Simulation summary

Compound, Symmetry, System, Method, Result
strontium tin oxide Sr4Sn3O10, I4/mmm, (100)-plane biaxial strain: +2.4%, r²SCAN50, theoretical E_g (direct) 7.019 eV
scandium gallium aluminum nitride ScGa3Al3N7, Cm, -4.5% uniaxial deformation along [010], DFT-r2SCAN, cell volume per atom 11.1 Å^3/atom